When ZrTiO4 (P21/m) is calculated with r2SCAN (remark: doubtful: the cell's symmetry or starting geometry may have kept it from a lower structure), the lattice constant a is 6.222 Å, the b is 3.641 Å, the unit cell dimension c is 6.701 Å, the density is 4.900 g/cm^3, the average nearest-neighbor distance ⟨d<sub>NN</sub>⟩ is 1.910 Å and the angle β between the conventional lattice vectors a and c is 114.9 deg. When ZrTiO4 (orthorhombic, Pbcn) is measured, the density is 5.15 g/cm³ (theoretical density from unit cell).
We ran r2SCAN on NiCo<sub>2</sub>Ir (P3m1) and found that its density of states within about 0.2 eV of the Fermi energy is 0.861 states/eV per atom, its average Fermi velocity is 3.300 10⁵ m/s, its spin polarization near E<sub>F</sub> is -51.88 % and its largest local spin magnetic moment μ<sub>spin</sub> is 1.967 Bohr magnetons.
We ran LDA on SeCl4 (P212121) and found that its hole conductivity effective mass (directional harmonic mean) is 2.129 m0.
When fcc Au is calculated with PBE, the bulk modulus B is 139 GPa. In experiments on it, the bulk modulus is 180 GPa (fcc).
When CrTiN<sub>2</sub> (P-3m1) (biaxially strained by -0.5% in the (0001) plane) is calculated with PBEsol, the strain along the (0001) plane normal is 0.375 %.
We ran HSE06 on a nanosheet of HfSeTe (lattice fixed to that of WSeTe) and found that its calculated bandgap energy is 0.00 eV.
We ran PET-OMat-S (machine-learned potential) on GaIn<sub>2</sub>Sc<sub>2</sub>N<sub>5</sub> (R3m) and found that its minimum optical phonon frequency ω<sub>min</sub> at the Γ point (imaginary modes negative) is 74.94 cm⁻¹.
When Co<sub>8</sub>Ta<sub>3</sub>Ti (P-4m2) is calculated with PBEsol, the volume is 12.1 Å³/atom.
When ordered Ge<sub>0.5</sub>Si<sub>0.5</sub>O<sub>2</sub> (P2<sub>1</sub>/c) (lattice fixed to that of SnSiO<sub>4</sub>) is calculated with r2SCAN (remark: doubtful), the hole conductivity effective mass (directional harmonic mean) is 0.795 m0.
When Mo3WS8 (Imm2) is calculated with GFN1-xTB (tight binding) (remark: doubtful: it relaxed to a cell whose proportions differ from the given one's by over 8%), the effective mass of electrons is 0.83 m0.
When Ba2OS (R-3m) (+1% biaxial strain in the (0001) plane) is calculated with PBEsol, the strain along the (0001) plane normal is -0.889 %.
We ran PBE+D3(BJ) on LaAgSeTe (R3m) (at 2 GPa) (remark: doubtful: the cells may differ in a second way, such as a distortion that only some of them made, so their differences needn't come from the stated change) and found that its calculated direct gap E<sub>g</sub>,dir is 1.262 eV.
When Hf<sub>2</sub>N<sub>2</sub>O (Cc) is calculated with MACE-MPA-0 (machine-learned potential), the E<sub>f</sub> is -2.28 eV per atom.
When PbSi5C3Ge3 (P3m1) is calculated with GFN1-xTB (tight binding), the volume is 17.7 Å³/atom.
When Ni<sub>3</sub>Fe<sub>2</sub>LiO<sub>8</sub> (R3m) is calculated with r2SCAN, the largest local spin magnetic moment μ<sub>spin</sub> is 3.890 Bohr magnetons.
When WTaC<sub>2</sub> (P4/mmm) (biaxially strained by +2.4% in the (001) plane) is calculated with PBEsol, the density of states within about 0.2 eV of the Fermi energy is 0.407 states/eV per atom, the average Fermi velocity is 8.333 10⁵ m/s and the average in-plane stress (tensile positive) is 18.96 GPa.
We ran r2SCAN on ordered Sn<sub>0.25</sub>Si<sub>0.75</sub> (Cmcm) (lattice fixed to that of GeSi<sub>3</sub>) and found that its average nearest-neighbor distance ⟨d<sub>NN</sub>⟩ is 2.312 Å and its ⟨d⟩ from the Sn site to its 4 NNs is 2.477 Å.
When NbPtS4 (P2/m) is calculated with PBE+D3(BJ), the volume is 18.8 Å³/atom.
We ran r²SCAN+rVV10 on MoSnSe<sub>4</sub> (P3m1) (lattice fixed to that of SnMoS<sub>4</sub>) and found that its density of states within about 0.2 eV of the Fermi energy is 0.165 states/eV per atom.
We ran r2SCAN on Hf<sub>2</sub>FeKO<sub>6</sub> (Amm2) (remark: not the ground state) and found that its volume is 13.8 Å³/atom.
When TiHfSi<sub>2</sub>O<sub>8</sub> (Pm) (ε<sub>biax</sub> = -3% in the (001) plane, all other strains zero) is calculated with PBE, the average nearest-neighbor distance ⟨d<sub>NN</sub>⟩ is 1.831 Å, the d<sub>min</sub>(Ti–first shell) is 1.894 Å and the first-shell Ti bond distance (max.) is 1.981 Å.
When InSbPAs (Pmm2) (biaxially strained by -0.75% in the (010) plane) is calculated with PBE, the volume is 24.2 Å³/atom.
When Na<sub>3</sub>OCl (Pm-3m) is calculated with GW (G0W0 from PBEsol), the calculated direct gap E<sub>g</sub>,dir is 4.134 eV.
We ran GLLB-SC on ZnCd<sub>3</sub>Te<sub>2</sub>Se<sub>2</sub> (Amm2) (uniaxial strain ε = -2.4% along [001]) and found that its effective mass of electrons is 0.09 m0.